TaBiBa2O6 (space group P21/c, no. 14); GGA-PBEsol; Ba-site bond length averaged over the 6 nearest neighbours: 2.845 Å